First-principles data

Crystal, System, Method, Remark, Result
F/Si(100)-(2×1) with F-Si-Si-F dimers, "etch step (*Si)2(*SiF)SiF + F2(g) → (*Si)(*SiF)SiF2 + *SiF (F2 breaking the Si-Si back bond; doped with As; As in place of a subsurface Si, two bonds from the site), simulation cell of 1.18 nm²", HSE06-D3(BJ)//r²SCAN+rVV10, "a state is metallic, and so sensitive to the k-mesh; for very heavy doping, and the dopant's effect is uncertain by about 0.1 eV; its electronic state is in doubt; its k-points omit Γ, so the gap may be too wide", "calculated gap of the thin slab with its surface states (after the step, with any gaseous product gone) 0.14 eV; highest occupied level of the slab (after the step, with any gaseous product gone, relative to vacuum) -5.41 eV; lowest unoccupied level of the slab (after the step, with any gaseous product gone, relative to vacuum) -5.27 eV"
a-Si3N4 with 4.3 NH2/nm² and 4.3 NH/nm², "etch step (*N)3Si(NH2) + HF(g) → (*N)3SiF + NH3(g) (HF replacing NH2), surface Si with pre-reaction bonds to N of 1.73, 1.73, 1.79 and 1.79 Å, of which the 1.73 Å one breaks, lateral cell area 1.16 nm²", r²SCAN+rVV10, "its edge-sharing tetrahedra may be unusually reactive; one patch of a glass that a learned potential made; one site of one small amorphous model; the surface is metastable, as it has a lower form", "calculated gap of the thin slab with its surface states (after the step, with any gaseous product gone) 3.88 eV"
amorphous SiO2 with 4.1 OH per nm², "etch step (*O)2SiF2 + CF4(g) → (*O)SiF3 + *OCF3 (CF4 breaking the Si-O back bond; once the site has reacted with 1 HF), at the Si that starts bonded to F at 1.57, F at 1.58, O at 1.60 and O at 1.61 Å, whose 1.61 Å bond breaks, 1.45 nm² cell", HSE06-D3(BJ)//r²SCAN+rVV10, "one patch of a glass that a learned potential made; one site of one small amorphous model; the surface is metastable, as it has a lower form", "calculated gap of the thin slab with its surface states (before the step) 7.42 eV; highest occupied level of the slab (before the step, relative to vacuum) -8.96 eV; lowest unoccupied level of the slab (before the step, relative to vacuum) -1.54 eV; calculated gap of the thin slab with its surface states (at the transition state) 3.47 eV; calculated gap of the thin slab with its surface states (with the products adsorbed) 7.42 eV"